C1 Cr2 Mg1 (space group P3̄m1, trigonal) by r2SCAN => net magnetic moment μ 0.0 μB/atom
Ag1 Cr1 Cu1 Fe1 O4 (space group P2/c, monoclinic) by r²SCAN+U (remark: the magnetic order is undecided) => net magnetic moment μ 0.2 μB/atom
Bi4 Te5 (space group P3̄m1, trigonal) by HSE06+D3 => net magnetic moment μ 0.0 μB/atom
At3 O4 P1 (space group P1̄, triclinic) by r²SCAN+rVV10 => net magnetic moment μ 0.0 μB/atom
B1 In9 (space group P2₁/m, monoclinic) by r2SCAN => net magnetic moment μ 0.0 μB/atom
LuCo4Ge2 (space group P42/mnm) by r2SCAN => net magnetic moment μ 0.9 μB/atom
Fe1 Ge10 Mg10 Mn9 O40 (space group R3̄m, rhombohedral) by r²SCAN+U (remark: the magnetic order is undecided) => net magnetic moment μ 0.0 μB/atom
Bi2 La1 O6 Sc1 (space group P1̄, triclinic) by r²SCAN+rVV10 => net magnetic moment μ 0.0 μB/atom
CoAlCrBSe6 (space group P-1) by r²SCAN+rVV10 (remark: the magnetic order is undecided) => net magnetic moment μ 0.3 μB/atom
Be1 Cr2 (space group I4/mcm, tetragonal) by r2SCAN => net magnetic moment μ 0.0 μB/atom
Fe3 Ti4 Zn5 (space group P6̄m2, hexagonal) by PBEsol => net magnetic moment μ 0.2 μB/atom
Si1 Zr3 (space group P4₂/n, tetragonal) by r2SCAN => net magnetic moment μ 0.0 μB/atom